Calculated properties

Hf3ZrSeTe7 (Cm, monoclinic), sheet, 1 layer; rVV10; theoretical band gap: 0.00 eV
LiNa2F4 (Fd-3m, cubic), substitutional In on the Na site, 12.5% In; DFT-r2SCAN; lattice constant a: 8.889 Å; mean distance from the doped site to its 6 nearest neighbours: 2.090 Å; change in volume per atom: -0.012 %
MgLa2Zn3Al4 (P-4m2, tetragonal), neutral Al vacancy (site 3 of 3), 30-atom cell, from the pure elements; N12 (remark: doubtful: it includes the strain energy of another functional's geometry); formation energy: 1.23 eV
K2CdSnS4 (I-4, tetragonal); PET-OMAD-S (machine-learned potential) (remark: without LO-TO splitting); highest zone-center phonon: 346 cm⁻¹
CdSb2 (P-3m1, trigonal), substitutional Pb on the Sb site, 1 in 18; DFT-PBEsol; substitution energy: 0.03 eV
Pd10InHgSe2 (I4/mmm, tetragonal); DFT-r2SCAN; density of states within about 0.4 eV of the Fermi level: 0.340 states/eV per atom; energy of mixing from Pd5InSe and Pd5HgSe in the P4/mmm structure: -3.860 meV/atom
SrPdCuGe2 (I-4m2, tetragonal), (100) surface, 6.5 Å film; DFT-HSE06; theoretical band gap: 0.00 eV
Ge7Si (P21/m), neutral Si-on-Ge antisite (site 5 of 7), 64-atom cell, Ge-rich; DFT-HSE06 (remark: doubtful: it includes the strain energy of another functional's geometry); formation energy: -0.12 eV
MgHgGa2Al2S6Se2 (P1, triclinic); DFT-HSE06 (remark: doubtful: it includes the strain energy of another functional's geometry); energy of mixing from HgGaAlS3Se and MgGaAlS3Se in the P1 structure: 0.159 meV/atom
Cd2OSe (Pnma, orthorhombic), (100) surface, 6.0 Å film; DFT-r2SCAN; surface energy: 0.34 J/m²
Mg4LaCu (P-62m, hexagonal), neutral Mg on the La site, 54-atom cell; DFT (LDA); density of states within about 0.4 eV of the Fermi level: 0.632 states/eV per atom
FeIr2Rh (I-4m2, tetragonal), (100) surface, 7.5 Å film; BEEF-vdW; work function: 5.22 eV
Sc6ZnSe5 (C2/m, monoclinic), neutral Se vacancy (site 1 of 3), 36-atom cell; DFT-PBEsol; density of states within about 0.4 eV of the Fermi level: 0.481 states/eV per atom
columbite TiO2, (110) surface, 3.5 Å film; DFT-HSE06; theoretical smallest direct gap: 5.019 eV; vs measured: bulk TiO2 (anatase, I41/amd): smallest direct gap = 3.5 eV
NbWS4 (R3m, rhombohedral), neutral S vacancy (site 7 of 8), 36-atom cell; HSE06+D3(BJ); density of states within about 0.4 eV of the Fermi level: 0.325 states/eV per atom
NaSe (P6_3/mmc, hexagonal); DFT-PBEsol; volume: 24.6 Å³ per atom
Ta5V4Mo (Cm, monoclinic); DFT-r2SCAN; volume: 15.9 Å³ per atom
La2OSe2 (Cmc2_1, orthorhombic), (100) surface, 4.2 Å film; DFT-HSE06; mean distance to the nearest neighbour: 2.493 Å; distance between the film's outermost nuclei: 5.641 Å; shortest distance between two atoms: 2.204 Å
δ-LiAlO2, substitutional Zn on the Al site, 1 in 10; BEEF-vdW; substitution energy: 6.03 eV
Zn2BiSbO6 (R-3); N12; theoretical widest gap near the Fermi level: 2.410 eV; theoretical gap between filled and empty levels: 2.410 eV
yuanjiangite (AuSn), substitutional Zn on the Au site, 1 in 16; DFT-PBEsol; density of states within about 0.4 eV of the Fermi level: 0.334 states/eV per atom
SrBi2O6 (P-31m, trigonal); DFT-PBEsol; electron effective mass: 0.37 electron masses
AlNbC2 (R-3m), (11-20) surface, 7.8 Å film; DFT-r2SCAN; work function: 4.61 eV
Mg2HfZr3In2 (Fmmm, orthorhombic); DFT-HSE06; volume: 21.7 Å³ per atom
CaCuF5 (P-1, triclinic), substitutional Na on the Ca site, 1 in 4; DFT-r2SCAN (remark: not the ground state); density of states within about 0.4 eV of the Fermi level: 0.145 states/eV per atom; spin polarisation near the Fermi level: 65.22 %; largest spin moment on one atom: 1.137 μB
HfTe4 (P4/mcc); r²SCAN+SOC; formation energy: -0.57 eV per atom
AlBAs2 (R3m, rhombohedral), neutral As on the Al site (site 2 of 2), 72-atom cell, from the pure elements; PBEsol+D3 (remark: doubtful: it includes the strain energy of another functional's geometry); formation energy: 2.03 eV
ordered Sn0.25Ge0.625Si0.125 (P1, triclinic); DFT (LDA); theoretical band gap: 0.00 eV
HfNb6AlC4 (P-6m2, hexagonal); r²SCAN+rVV10; density of states within about 0.4 eV of the Fermi level: 0.428 states/eV per atom
ZrPt7Si2 (I4/mmm, tetragonal), (100) surface, 7.9 Å film; DFT-r2SCAN; mean distance to the nearest neighbour: 2.491 Å; distance between the film's outermost nuclei: 6.076 Å; shortest distance between two atoms: 2.421 Å
rock-salt GaN (Fm-3m), Cl substituting for N, 1 in 27; SCAN+rVV10; theoretical widest gap near the Fermi level: 0.656 eV; theoretical gap between filled and empty levels: 0.000 eV; vs measured: undoped GaN (hexagonal, P63mc): band gap = 3.44 eV (298 K)
Zr4SiC2 (P2_1/m, monoclinic), neutral Si vacancy, 28-atom cell, from the pure elements; DFT-PBEsol; formation energy: 2.92 eV